1. initially bare ZrN(100), after adsorbing 2.4 Br per nm², reaction 1/2 Br2(g) → Br(surface), 0.84 nm² cell: RPBE//r2SCAN+rVV10 (remark: not checked against measurements) mean reaction energy between zero coverage and this coverage -2.46 eV, interval-averaged reaction energy (coverage from 1.2/nm² to the current coverage) -2.32 eV
2. a free-standing (011) film of 4 cation layers cut from polar orthorhombic (Pca21) Hf0.5Zr0.5O2, polar axis c, Hf and Zr in alternate planes, with 1 × (F⁻ added on the positive face and O replaced by F on the negative face) per 37 Å² cell: HSE06 on r2SCAN+rVV10 geometries (remark: not checked against measurements; the bare film is only metastable) total-energy change from the pristine slab per charge pair introduced at the surfaces, with HF as reactant and H₂O as product (negative = exothermic) -4.107 eV, change in ionization potential relative to the bare film (from the bulk VBM, averaged over both surfaces) 1.16 eV
3. GaN (gallium nitride) (space group P6₃mc, no. 186), Ga primary knock-on atom (PKA), wz, primary knock-on atom with 4 N neighbours, 192 atoms, T = 0 K, launched along [-0.7 1 -0.3 0.12], 50° off a bond, passing 0.8 Å from the Ga atom 3.1 Å downrange, one run at E_PKA = 35.7 eV: r2SCAN molecular dynamics elapsed time t at peak PE 110.1 fs, distance of the primary knock-on atom (PKA) from its initial position when the potential energy is highest 3.52 Å, d_min(Ga–Ga) reached in the cell 1.66 Å, shortest Ga-N interatomic distance in the supercell during the trajectory 1.54 Å, d_min(N–N) reached in the cell 2.25 Å
4. CuAu-I ordered InGaAs₂ (space group P4̄m2, no. 115), Ag-for-Ga substitution (AgGa), alloy with ordered site occupancies, energetically preferred defect structure taken separately for each charge: DD-r2SCAN (remark: not checked against measurements) minimum eigenvalue of the elastic dipole tensor P(q = -1), electron chemical potential at the VBM (positive for a defect that expands the host) 0.4 eV, P2 (principal elastic dipole components ordered P1 ≤ P2 ≤ P3, positive = expansive), q = -1, EF = E_VBM 3.1 eV, maximum principal elastic dipole, charge -1, EF − E_VBM = 0 (positive for expansion) 3.1 eV
5. interstitial hydrogen in amorphous gallium zinc oxide (Ga:Zn = 1:2), structure 4, 156 atoms per cell, EF = EC, μ = ½E(H₂): hybrid DFT (HSE06) (remark: a learned potential made the glass; not checked against measurements; includes a lasting rearrangement of the glass) minimum formation energy across sites in the -1 charge state (O–H configuration with two electrons trapped nearby) 0.27 eV
6. MgO (magnesium oxide) (space group Fm3̄m, no. 225), Re-for-Mg substitution (ReMg), spin magnetic moments of 1 and 2 μB in charge states +4 and +3, respectively: HISS (remark: an unsure charge correction; such barriers missed their lab check, and real ones can be far lower) classical barrier for hole capture at charge state +3 (configuration-coordinate diagram) 0.08 eV, Marcus activation energy for hole capture by the defect in charge state +3 0.08 eV
7. rearranged bare (0001) surface of β-Si₃N₄ after bromine replaces 2.0 nitrogen atoms per square nanometer in a ratio of 3 Br to one N, removal of one surface atom as SiBr4(g), 1.50 nm² surface cell: rev-vdW-DF2//r2SCAN+rVV10 (remark: not checked against measurements; a rebuilt layer, which a real surface needn't reach; an upper bound) removal energy at the easiest site found, with any ligands taken from the surface 8.84 eV
8. In-Ga-Zn oxide (amorphous, 2:1:3 metal atomic ratio), O atom (bonded to 2 In, 1 Ga and 1 Zn; 2.82 Å from the defect) at an O vacancy (charge 0; the missing O was bonded to 3 In; nearest metals In at 1.9 Å, In at 2.0 Å, In at 2.6 Å, Ga at 2.7 Å and Ga at 3.2 Å): LAK on r2SCAN geometries (remark: such values missed their lab check; a learned potential made the glass) nuclear quadrupole coupling constant C_Q of ¹⁷O 1.50 MHz